First-principles data

the reaction Ru(CH3)Cp(CO)2* → RuCp(CO)2* + CH3* on Ru(0001) precovered with 10.1 O per nm² (slab area 1.59 × 10⁻¹⁴ cm² per cell) was studied in optB88-vdW//rev-vdW-DF2 (remark: the same calculation in rev-vdW-DF2 missed its lab check on clean surfaces' barriers; any barrier to entering the layer is left out), where its E_TS − E(gas-phase reactant) equals -0.31 eV.